We ran hybrid DFT (HSE06) on a pair made of a tungsten-for-hafnium substitution and a lanthanum-for-hafnium substitution in baddeleyite-type HfO2 (charge +2, spin 1/2, about C1 symmetry, nucleus: Hf with 7 O at 2.01 to 2.24 Å, 2.22 Å from the atom with the most spin) (remark: the isotropic part lacks core polarization) and found that its ¹⁷⁷Hf isotropic hyperfine parameter a_iso is -8.47 MHz and its ¹⁷⁷Hf anisotropic hyperfine parameter b (A∥ = a + 2b) is -0.43 MHz.
When F on O's site next to F on O's site in HfSiO4 (I41/amd) (charge +1, spin 1/2, about C2 symmetry, nucleus: Hf with 8 O at 2.11 to 2.27 Å, 3.66 Å from the atom with the most spin, mean of 2 alike) is calculated with r2SCAN on HSE06 geometries (remark: this charge is never the stable one; the isotropic part lacks core polarization), the ¹⁷⁷Hf isotropic hyperfine parameter a_iso is 6.78 MHz and the ¹⁷⁷Hf anisotropic hyperfine parameter b (A∥ = a + 2b) is 0.48 MHz.
We ran PBEsol on HSE06 geometries on a pair made of an oxygen vacancy and a hafnium-for-aluminum substitution in theta-Al2O3 (charge 0, spin 1/2, on the Al site with 6 O at a mean 1.93 Å and the O site with 3 Al at a mean 1.79 Å, about Cs symmetry, nucleus: Hf with 5 O at 2.07 to 2.27 Å, part of the defect and with the most spin) (remark: hardly checked against measurements for such a metal; the orbital term is left out, and may be large; the isotropic part lacks core polarization) and found that its ¹⁷⁷Hf isotropic hyperfine parameter a_iso is 14.5 MHz and its ¹⁷⁷Hf anisotropic hyperfine parameter b (A∥ = a + 2b) is -16.6 MHz.
We ran r2SCAN on HSE06 geometries on a pair made of a tantalum-for-hafnium substitution and a gallium-for-hafnium substitution in HfZrO4 (Pc) (polar orthorhombic phase, Hf and Zr in alternate (001) planes, charge -1, spin 1/2, about C1 symmetry, nucleus: Hf with 7 O at 2.04 to 2.26 Å, 3.77 Å from the atom with the most spin) (remark: hardly checked against measurements for such a metal; the isotropic part lacks core polarization) and found that its ¹⁷⁷Hf isotropic hyperfine parameter a_iso is 2.38 MHz and its ¹⁷⁷Hf anisotropic hyperfine parameter b (A∥ = a + 2b) is 0.42 MHz.
When a pair made of an yttrium vacancy and a hafnium-for-yttrium substitution in cubic Y2O3 (Ia-3) (charge -1, spin 1/2, on the Y site with 6 O at a mean 2.28 Å and the Y site with 6 O at a mean 2.28 Å, about C1 symmetry, nucleus: Hf with 6 O at 1.98 to 2.27 Å, part of the defect, 5.67 Å from the atom with the most spin) is calculated with r2SCAN on HSE06 geometries (remark: this charge is never the stable one; the isotropic part lacks core polarization), the ¹⁷⁷Hf isotropic hyperfine parameter a_iso is -0.05 MHz and the ¹⁷⁷Hf anisotropic hyperfine parameter b (A∥ = a + 2b) is 0.03 MHz.
When a hafnium-for-germanium substitution in alpha-quartz GeO2 (charge +1, spin 1/2, about C1 symmetry, nucleus: Hf with 4 O at 1.90 to 2.11 Å, part of the defect, 2.11 Å from the atom with the most spin) is calculated with hybrid DFT (HSE06) (remark: the isotropic part lacks core polarization), the ¹⁷⁷Hf isotropic hyperfine parameter a_iso is -29.1 MHz and the ¹⁷⁷Hf anisotropic hyperfine parameter b (A∥ = a + 2b) is -1.16 MHz.
When Ca on Al's site next to Hf on Al's site in wurtzite AlN (P63mc) (charge -1, spin 1/2, about C1 symmetry, nucleus: Hf with 5 N at 2.01 to 2.89 Å, part of the defect and with the most spin) is calculated with DD-PBE0 on HSE06 geometries (remark: hardly checked against measurements for such a metal; the orbital term is left out, and may be large; the isotropic part lacks core polarization), the ¹⁷⁷Hf isotropic hyperfine parameter a_iso is 127 MHz and the ¹⁷⁷Hf anisotropic hyperfine parameter b (A∥ = a + 2b) is 21.2 MHz.
We ran DD-PBE0 on HSE06 geometries on a pair made of a hafnium-for-zirconium substitution and a gallium-for-zirconium substitution in monoclinic ZrO2 (P2_1/c) (charge 0, spin 1/2, about C1 symmetry, nucleus: Hf with 7 O at 2.04 to 2.27 Å, part of the defect, 5.76 Å from the atom with the most spin) (remark: a lower, rearranged state exists; the isotropic part lacks core polarization) and found that its ¹⁷⁷Hf isotropic hyperfine parameter a_iso is -0.05 MHz and its ¹⁷⁷Hf anisotropic hyperfine parameter b (A∥ = a + 2b) is 0.01 MHz.